Sr₂AlO₃H (I4mm)
functional: DFT-r2SCAN
hole conductivity effective mass (directional harmonic mean): 1.245 m₀

CaZnGa₂Al (I4̄m2)
functional: PET-OMAD-S (machine-learned potential)
C44: 42.07 GPa
ν_VRH: 0.245
aggregate compressional wave velocity VP: 4.808 km s⁻¹
transverse wave speed cT in a polycrystalline solid: 2.795 km s⁻¹
θD from elastic constants: 347.2 K

YScIn₂N₄ (I4̄m2), +3% (001) biaxial strain
functional: DFT-PBEsol
E_strain: 17.36 meV/atom
half-trace of the in-plane stress tensor (compression negative): 6.861 GPa

TaNbAsP (Pmm2)
functional: r2SCAN-L
DOS within ~0.2 eV of EF: 0.109 states/eV per atom

Li₂ThGeSe₄ (P2/m)
functional: DFT-PBEsol
bulk modulus: 43 GPa

Lu₂TaNbSe₈ (C2)
functional: r2SCAN+SOC
remark: doubtful: it includes the strain energy of another functional's geometry
formation enthalpy: -1.23 eV/atom

rammelsbergite (NiAs₂)
functional: DFT-r2SCAN
DOS within ~0.2 eV of EF: 0.349 states/eV per atom
Drude plasma energy ħω_p averaged over directions: 4.032 eV

Mg₃InN₃ (P4/mmm)
functional: HISS
C33: 295.7 GPa
C44: 22.60 GPa
ν_VRH: 0.356
aggregate compressional wave velocity VP: 5.910 km s⁻¹
transverse wave speed cT in a polycrystalline solid: 2.794 km s⁻¹
θD from elastic constants: 403.5 K

TlAlPAs (Cm)
functional: GW (G0W0@r2SCAN)
computed Eg (direct): 0.891 eV

CuGa3P2Te2 (P-4m2)
functional: DFT-PBEsol
Voigt–Reuss–Hill shear modulus: 35.68 GPa
Young's modulus (Voigt–Reuss–Hill average): 91.33 GPa
C11: 124.2 GPa
C12: 30.08 GPa
C13: 52.62 GPa

Sr₃AsBr₃ (Pm3̄m), lattice parameters set to Sr₃SbBr₃ values
functional: HISS
lowest ω_opt(Γ) (< 0 if imaginary): 41.18 cm⁻¹

Ba2La2O2S3 (C2/m)
functional: DFT-PBEsol
total (electronic + ionic) dielectric constant: 16.1